{"formula": "aqueous half-reaction [VO2Cl(OH)]⁻ + H2O + e⁻ ⇌ [VOCl(OH)3]²⁻", "xc": "ωB97M-V/SMD//B3LYP-D4 with 12 explicit outer waters", "remark": "the method's mean absolute error on like measurements is 0.19 V", "standard reduction potential vs. SHE [V]": 0.28}
{"formula": "aqueous half-reaction [SeO3(OH)]⁻ + 2 H⁺ + 2 e⁻ ⇌ [SeO2(OH)]⁻ + H2O", "xc": "ωB97M-V/SMD//B3LYP-D4 with no outer waters", "remark": "this method missed its lab check; the method's mean absolute error on like measurements is 0.49 V", "standard reduction potential vs. SHE [V]": 0.92}
{"formula": "aqueous half-reaction [FeCl4]⁻ + e⁻ ⇌ [FeCl4]²⁻", "xc": "ωB97M-V/C-PCM//B3LYP-D4 with no outer waters and a literature proton hydration energy", "remark": "the same calculation in ωB97M-V/SMD missed its lab check", "standard reduction potential vs. SHE [V]": 0.95}
{"formula": "aqueous half-reaction [MnF4(H2O)2]⁻ + e⁻ ⇌ [MnF4]²⁻ + 2 H2O", "xc": "r2SCAN-D4/SMD//B3LYP-D4 with no outer waters and a literature proton hydration energy", "remark": "the same calculation in ωB97M-V/SMD missed its lab check; the method's mean absolute error on like measurements is 0.26 V", "standard reduction potential vs. SHE [V]": -0.67}
{"formula": "aqueous half-reaction [SnF2(H2O)4]²⁺ + 2 e⁻ ⇌ [SnF2(H2O)] + 3 H2O", "xc": "LC-ωPBE-D3(BJ)/SMD//B3LYP-D4 with no outer waters and a literature proton hydration energy", "remark": "the same calculation in ωB97M-V/SMD missed its lab check; the method's mean absolute error on like measurements is 0.44 V", "standard reduction potential vs. SHE [V]": 0.68}
{"formula": "aqueous [Mn(HO2)2(H2O)4]⁺/[Mn(HO2)2(H2O)4] redox couple", "case": "ligand, in any protonation state: peroxide", "xc": "r2SCAN-D4/SMD//B3LYP-D4 with no outer waters and a literature proton hydration energy", "remark": "the same calculation in ωB97M-V/SMD missed its lab check; the method's mean absolute error on like measurements is 0.26 V", "standard reduction potential vs. SHE [V]": -0.35}
{"formula": "the aqueous half-reaction [Sn(OH)5(H2O)]⁻ + 2 H⁺ + 2 e⁻ ⇌ [Sn(OH)3]⁻ + 3 H2O", "xc": "PBE0-D3(BJ)/SMD//B3LYP-D4 with no outer waters", "remark": "the same calculation in ωB97M-V/SMD missed its lab check; the method's mean absolute error on like measurements is 0.38 V", "standard reduction potential vs. SHE [V]": 0.33}
{"formula": "aqueous half-reaction [RuO(OH)4] + H2O + 2 H⁺ + 2 e⁻ ⇌ [Ru(OH)4(H2O)2]", "xc": "ωB97M-V/C-PCM//B3LYP-D4 with no outer waters", "remark": "the same calculation in ωB97M-V/SMD missed its lab check", "standard reduction potential vs. SHE [V]": 1.02}
{"formula": "the aqueous half-reaction [Cu(OH)(H2O)5]⁺ + H⁺ + e⁻ ⇌ [Cu(H2O)4]⁺ + 2 H2O", "xc": "ωB97M-V/SMD//B3LYP-D4 with 12 explicit outer waters", "remark": "the method's mean absolute error on like measurements is 0.19 V", "standard reduction potential vs. SHE [V]": 0.53}
{"formula": "the aqueous half-reaction [Ir(NH3)6]⁴⁺ + e⁻ ⇌ [Ir(NH3)6]³⁺", "xc": "ωB97M-V/SMD//B3LYP-D4 with no outer waters and a literature proton hydration energy", "remark": "this method missed its lab check; the method's mean absolute error on like measurements is 0.49 V", "standard reduction potential vs. SHE [V]": 3.15}
{"formula": "aqueous half-reaction [Co(C3H4N2)(H2O)5]³⁺ + e⁻ ⇌ [Co(C3H4N2)(H2O)5]²⁺", "case": "ligand, in any protonation state: imidazole", "xc": "ωB97M-V/SMD//B3LYP-D4 with no outer waters and a literature proton hydration energy", "remark": "this method missed its lab check; the method's mean absolute error on like measurements is 0.49 V; a ligand is largely a radical, so the oxidation state is only formal; a species may have a lower form", "standard reduction potential vs. SHE [V]": 2.34}
{"formula": "aqueous half-reaction [Ir(OH)6]²⁻ + e⁻ ⇌ [Ir(OH)6]³⁻", "xc": "LC-ωPBE-D3(BJ)/SMD//B3LYP-D4 with no outer waters and a literature proton hydration energy", "remark": "the same calculation in ωB97M-V/SMD missed its lab check; the method's mean absolute error on like measurements is 0.44 V", "standard reduction potential vs. SHE [V]": -1.03}
{"formula": "aqueous half-reaction [Ti(H2O)7]⁴⁺ + e⁻ ⇌ [Ti(H2O)6]³⁺ + H2O", "xc": "ωB97M-V/SMD//B3LYP-D4 with 12 explicit outer waters", "remark": "the method's mean absolute error on like measurements is 0.19 V", "standard reduction potential vs. SHE [V]": 1.34}
{"formula": "aqueous half-reaction [MoF2(OH)2(H2O)2] + H⁺ + e⁻ ⇌ [MoF2(OH)(H2O)3]", "xc": "ωB97M-V/SMD//B3LYP-D4 with 12 explicit outer waters", "remark": "the method's mean absolute error on like measurements is 0.19 V", "standard reduction potential vs. SHE [V]": 0.04}
{"formula": "aqueous half-reaction [RuOF3(OH)(H2O)] + 2 e⁻ ⇌ [RuF3(OH)3]²⁻", "xc": "PBE0-D3(BJ)/SMD//B3LYP-D4 with 12 explicit outer waters", "remark": "the method's mean absolute error on like measurements is 0.19 V; a closed shell was kept, though an open one is lower", "standard reduction potential vs. SHE [V]": 1.53}
{"formula": "the aqueous half-reaction [CeO(H2O)6]²⁺ + H2O + H⁺ + e⁻ ⇌ [Ce(OH)(H2O)7]²⁺", "xc": "PBE0-D3(BJ)/SMD//B3LYP-D4 with no outer waters", "remark": "the same calculation in ωB97M-V/SMD missed its lab check; the method's mean absolute error on like measurements is 0.38 V", "standard reduction potential vs. SHE [V]": 1.40}
{"formula": "the aqueous half-reaction [AsO2(OH)2]⁻ + 2 H⁺ + 2 e⁻ ⇌ [AsO(OH)2]⁻ + H2O", "xc": "PBE0-D3(BJ)/SMD//B3LYP-D4 with 12 explicit outer waters", "remark": "the method's mean absolute error on like measurements is 0.19 V", "standard reduction potential vs. SHE [V]": 0.27}
{"formula": "aqueous half-reaction [MoO3F(OH)(H2O)]²⁻ + e⁻ ⇌ [MoO2F(OH)3]³⁻", "xc": "r2SCAN-D4/SMD//B3LYP-D4 with 12 explicit outer waters", "remark": "the method's mean absolute error on like measurements is 0.30 V", "standard reduction potential vs. SHE [V]": -1.10}
{"formula": "aqueous half-reaction [Fe(NH2OH)(H2O)5]³⁺ + e⁻ ⇌ [Fe(NH2OH)(H2O)5]²⁺", "case": "ligand, in any protonation state: hydroxylamine", "xc": "r2SCAN-D4/SMD//B3LYP-D4 with 12 explicit outer waters", "remark": "the method's mean absolute error on like measurements is 0.30 V", "standard reduction potential vs. SHE [V]": 0.33}
{"formula": "aqueous [Ge(OH)3(H2O)2]⁺/[Ge(OH)3]⁻ redox couple (2 e⁻, 2 H2O released on reduction)", "xc": "ωB97M-V/SMD//B3LYP-D4 with 12 explicit outer waters", "remark": "the method's mean absolute error on like measurements is 0.19 V", "standard reduction potential vs. SHE [V]": -0.50}
{"formula": "aqueous half-reaction [RuF3(OH)2(H2O)]⁻ + e⁻ ⇌ [RuF3(OH)2(H2O)]²⁻", "xc": "PBE0-D3(BJ)/SMD//B3LYP-D4 with no outer waters and a literature proton hydration energy", "remark": "the same calculation in ωB97M-V/SMD missed its lab check; the method's mean absolute error on like measurements is 0.38 V", "standard reduction potential vs. SHE [V]": -0.48}
{"formula": "aqueous half-reaction [CrF2(H2O)4]⁺ + e⁻ ⇌ [CrF2(H2O)3] + H2O", "xc": "LC-ωPBE-D3(BJ)/SMD//B3LYP-D4 with no outer waters and a literature proton hydration energy", "remark": "the same calculation in ωB97M-V/SMD missed its lab check; the method's mean absolute error on like measurements is 0.44 V", "standard reduction potential vs. SHE [V]": -0.37}
{"formula": "aqueous [CoF2(H2O)4]⁺/[CoF2(H2O)4] redox couple", "xc": "PBE0-D3(BJ)/SMD//B3LYP-D4 with 12 explicit outer waters", "remark": "the method's mean absolute error on like measurements is 0.19 V", "standard reduction potential vs. SHE [V]": 1.91}
{"formula": "aqueous half-reaction [Ru(OH)(H2O)5]²⁺ + e⁻ ⇌ [Ru(OH)(H2O)5]⁺", "xc": "ωB97M-V/SMD//B3LYP-D4 with no outer waters and a literature proton hydration energy", "remark": "this method missed its lab check; the method's mean absolute error on like measurements is 0.49 V", "standard reduction potential vs. SHE [V]": 0.20}